orthorhombic Ba5(BO3)3(CN) (space group C222_1, no. 20) by DFT-r2SCAN -> mean phonon frequency (Ba) 101 cm-1, mean phonon frequency (B) 880 cm-1, mean phonon frequency (C) 544 cm-1, mean phonon frequency (O) 425 cm-1, mean phonon frequency (N) 444 cm-1